Simulation summary

Formula & Symmetry & System & lab value & Theory & Theoretical minimum direct band gap [eV] \\
\hline
CaBiO2I & I4mm & (100) surface, 8.0 Å film & - & HSE06 & 3.133 \\
HgZnS2 & - & (11-20) film, about 8 Å thick (on the ordered crystal's own axes) & - & HSEsol & 2.344 \\
Li$_{2}$RaGeSe$_{4}$ & I$\bar{4}$2m, #121 & - & - & MS0 & 2.087 \\
SnO2 & P-3m1 & - & SnO2 (P42/mnm): band gap 3.5 eV (n-type electrode) & rev-vdW-DF2 & 1.718 \\